Calculated properties

When the (10-11) surface plane of LaMg2Bi2 in P-3m1, trigonal is calculated with r²SCAN, the specific surface energy is 0.42 J m⁻². We ran r²SCAN on CoAsP in P21/c, monoclinic and found that its bulk modulus B is 158 GPa. When the (331) surface plane of Ta2WRu in Fm-3m, cubic is calculated with r²SCAN, the WF is 4.38 eV. When Tb2NiGa4Ge2 in I4/mmm, tetragonal is calculated with r²SCAN, the mean atomic volume is 18.6 Å^3/atom. When the (10-11) surface of CuTaF6 in R-3 is calculated with r2SCAN+rVV10, the specific surface energy is 0.33 J m⁻². When Hf5TaOs4 in P4/mmm (compare: mixture) is calculated with GGA-PBEsol, the GGA-PBEsol bandgap Eg is 0.00 eV. When Th2B2C3 in C2/m, monoclinic is calculated with r²SCAN, the mean atomic volume is 13.7 Å^3/atom. When Sr2BiOsO6 in C2/m, monoclinic is calculated with r²SCAN, the G is 34 GPa and the tensile modulus is 96 GPa. When the (103) surface plane of Ni3Rh4 in I4/mmm, tetragonal is calculated with r²SCAN, the WF is 4.62 eV. When the (001) surface of BaPd3P2 in C2/m is calculated with r²SCAN, the WF is 1.57 eV. When the (001) surface of ScInS3 in I41/amd is calculated with r²SCAN, the specific surface energy is 0.41 J m⁻². We ran r²SCAN on CaNiGe in P4/nmm, tetragonal and found that its mean atomic volume is 19.0 Å^3/atom.